Calculated properties

1. adsorbate-free Rh(111), surface Rh atom (bonded to 9 Rh, and to 2 C of the adsorbate; 0.2 Å above the adsorbate-free surface's top heavy atom; one of 2 alike) beside reacted RuCp2 (split into C5H5Ru (on Rh) and C5H5 (on Rh)), surface concentration Γ = 1.01 nm⁻²: PBEsol ΔSCF on r²SCAN+rVV10 geometries (remark: its lab check passed, but had no case like this; other products may be lower) core-level Rh 3d5/2 binding energy (from the Fermi level, calibrated to one measured line) 307.17 eV, core-level Rh 3d5/2 binding-energy shift (relative to the substrate's own line) -0.04 eV